Calculated properties

[RPBE] C15 Al2La: mean density of states in a window of roughly ±0.2 eV centred on EF = 0.629 states/eV per atom
[GGA-PBEsol] SnBi2Au3 (space group C2/m, monoclinic) (remark: doubtful): mean density of states in a window of roughly ±0.2 eV centred on EF = 0.389 states/eV per atom
[optB88-vdW] ReMoSe4 (space group P-6m2, hexagonal), at 1.5 GPa: mean density of states in a window of roughly ±0.2 eV centred on EF = 0.523 states/eV per atom
[DFT-LDA] SnMg2PI3 (space group P4/mmm, tetragonal): mean density of states in a window of roughly ±0.2 eV centred on EF = 0.144 states/eV per atom
[GGA-PBEsol] SnSi3Ge4 (space group R3m), -3.6% biaxial strain in the (10-10) plane: mean density of states in a window of roughly ±0.2 eV centred on EF = 0.079 states/eV per atom, strain energy = 29.53 meV per atom, average in-plane stress (tensile positive) = -5.753 GPa
[GGA-PBEsol] Al6NbTi (space group C2/m, monoclinic), (100) biaxial strain, ε = -2.4%: mean density of states in a window of roughly ±0.2 eV centred on EF = 0.295 states/eV per atom, strain energy = 18.76 meV per atom, average in-plane stress (tensile positive) = -8.254 GPa
[DFT-LDA] SbBP2 (space group P-3m1, trigonal): mean density of states in a window of roughly ±0.2 eV centred on EF = 0.277 states/eV per atom
[GGA-PBE] In2PtLu (space group P4/mmm, tetragonal): mean density of states in a window of roughly ±0.2 eV centred on EF = 0.531 states/eV per atom, Fermi velocity averaged over the Fermi surface = 7.022 10⁵ m/s